DFT results

formula	symmetry	case	theory	result
SnGeSi6	P3m1	As substituting for Ge, 1 in 4	DFT (PBEsol)	substitution energy E_sub 0.4 eV
orthorhombic Ca2IrRhZn4	Amm2	-	PET-OMat-S (machine-learned potential)	shear modulus (VRH average) 23.74 GPa; modulus of elasticity (Hill average) 60.29 GPa; ω_max(Γ) of the simulation cell 202.8 cm^-1; isotropic Poisson ratio (VRH) 0.270; vL (polycrystal) 3.320 km s⁻¹; S-wave velocity of the polycrystalline material 1.864 km s⁻¹
monoclinic Cu2LiS2Se2Ta	P2	-	DFT (PBEsol)	E_f -0.7 eV per atom
tetragonal ordered Y4Ge2.5Sn0.5	I-4	-	r²SCAN+SOC	density of states N(E) averaged over approximately EF ± 0.4 eV 0.386 states/eV per atom